Computed values

Task: estimate the HSE result for an As vacancy with added F near the interface of Al2O3 on cation-terminated In0.5Ga0.5As(001) (7.9 Å from interface 1 into the In0.5Ga0.5As, whose upper (001) face is cation-terminated and abuts Al2O3) (remark: one site in one model).
Answer: integrated spin density in charge state +1 1 μ_B, shortest bond length of the F atom, to Ga, charge state +1 1.902 angstrom, intrinsic atomic orbital charge, F atom, q = +1 -0.52 e and largest Hirshfeld atomic magnetic moment, on In, in charge state +1 0.29 μ_B

Task: estimate the PBEsol ΔSCF on r²SCAN+rVV10 geometries result for a Si atom (bonded to 3 Cl and Si; one of 2 alike) of intact adsorbed Si2Cl6 on bare (101) surface of anatase TiO2 (surface concentration Γ = 0.86 nm⁻²) (remark: its lab check passed, but had no case like this; at best metastable, as a reacted form is lower).
Answer: Si 2p3/2 BE (vs. E_vac of the adsorbate-free surface, one-point calibration to experiment) 108.57 eV

Task: estimate the r²SCAN ΔSCF on r²SCAN+rVV10 geometries result for an F atom (bonded to Ta, and to Ir of the surface; one of 2 alike) of intact adsorbed TaF5 on bare (111)-oriented iridium surface (surface concentration Γ = 0.98 nm⁻²) (remark: not checked against measurements).
Answer: ΔE_B(F 1s) + Φ(adsorbate-free surface), relative to the average over 5 F bonded to Ta in gaseous TaF5 -3.56 eV, initial-state part of the F 1s shift (relative to F bonded to Ta in gaseous TaF5, a mean over 5 such atoms, after adding the adsorbate-free surface's work function) -0.49 eV and final-state (screening) part of the F 1s shift (relative to F bonded to Ta in gaseous TaF5, a mean over 5 such atoms, after adding the adsorbate-free surface's work function) -3.07 eV

Task: estimate the r²SCAN+rVV10//rev-vdW-DF2 result for SiH3* on NbSi2(10-12) (Si-terminated) with 6.5 Br per nm² pre-adsorbed (in-plane cell area 1.53 nm²) (remark: the same calculation in rev-vdW-DF2 missed its lab check on clean surfaces; the surface itself rearranges).
Answer: formation energy with SiH4(g) and H2(g) as reference states -0.20 eV and adsorption energy relative to that on the clean surface (positive = destabilized) 0.78 eV

Task: estimate the optB88-vdW//rev-vdW-DF2 result for cyclo[CCH2CHCHCCHCHCH] adsorbed on Rh(100) (remark: the same calculation in rev-vdW-DF2 missed its lab check).
Answer: formation energy with CH4(g) and H2(g) as reference states 7.12 eV

Task: estimate the r²SCAN result for a pair made of a Mg substitutional on Zr and a Sc substitutional on Zr in baddeleyite (ZrO2) (ground-state configuration in each charge state) (remark: not checked against measurements).
Answer: defect relaxation volume in charge state -1 at E_F = E_VBM 0.2 Å³, relaxation volume ΔV_rel of the -1 charge state, Fermi energy at the conduction band edge 0.1 Å³, slope of defect formation energy vs. (001) biaxial tensile strain, charge state -1, Fermi level at VBM 13 meV/% and dE^f/dε under [100] uniaxial tension, charge state -1, E_F = E_V -68 meV/%

Task: estimate the r²SCAN result for tin substituted for titanium at the (131) twin boundary in C54-structured TiSi2 (substituting on the most open Ti site, one solute atom per 0.73 nm², with a the shortest axis and c the longest) (remark: not checked against measurements).
Answer: E_seg vs. substitutional solute in bulk TiSi2 (E_seg < 0: segregation favored) -0.20 eV

Task: estimate the r²SCAN+rVV10 result for an In dangling bond (backed by two P and one O) near the interface of Al2O3 on In-terminated InP(001) (0.5 Å into the InP from interface 1, the upper cation-terminated (001) face of InP against Al2O3, total charge 0, reaction: In• + HCl → In-Cl + H) (remark: one path at one site in one model; not checked against measurements).
Answer: ΔE_rxn (separated reactants → separated products) 0.31 eV